1. a-InGaZnO4 (cooling rate 270 K/ps), In atom (neighbours O at 2.02, 2.03, 2.15, 2.32 and 2.42 Å; nearest metal In at 3.12 Å; 2.77 Å from the defect) at an O vacancy (charge +1; the missing O was bonded to 3 In and 1 Ga; nearest metals In at 2.1 Å, In at 2.3 Å, Ga at 2.7 Å, In at 2.8 Å and In at 3.6 Å): HSE06 on r²SCAN geometries (remark: not checked against measurements; a learned potential made the glass; it may ionize in a larger cell; this method's Ga and In couplings were 30 to 70% too small in two measured radicals; the isotropic part lacks core polarization; this form is never the stable one in HSE06) A_iso(¹¹⁵In) 221 MHz, smallest-magnitude principal value of the ¹¹⁵In hyperfine tensor 219 MHz, ¹¹⁵In A-tensor principal value (middle by absolute value) 221 MHz, ¹¹⁵In hyperfine interaction along the principal axis of strongest coupling 223 MHz